Simulation summary

| crystal | space group | functional | E_form [eV per atom] |
|---|---|---|---|
| Rb2VCl4F | P4/mmm | r²SCAN+U | -2.20 |